| Compound | System | Functional | Remark | Enthalpy relative to the separated reactants at 298 K [kJ mol⁻¹] |
|---|---|---|---|---|
| product complex for the gas-phase ligand-exchange reaction Ga(CH₃)₃ + AlH(CH₃)₂ → GaH(CH₃)₂ + Al(CH₃)₃ | calculated as a singlet | PW6B95-D3(BJ)//ωB97X-D3(BJ) | not checked against measurements | -101.3 |
| precursor complex in the gas-phase ligand metathesis of RhF₆ with SiH₂Cl₂ giving RhHF₅ and SiHCl₂F | quartet electronic state | PW6B95-D3(BJ)//ωB97X-D3(BJ) | not checked against measurements | -8.0 |